Simulation summary

Q: What does r²SCAN with semicore states give for an O atom (bonded to 2 Ga and 1 Zn at 1.85 to 1.96 Å) in amorphous InGaZnO4 of low density (5.53 g/cm³) (defect-free, quenched sample 4) (remark: such values missed their lab check; a learned potential made the glass)?
A: The quadrupole coupling C_Q of ¹⁷O is 5.21 MHz.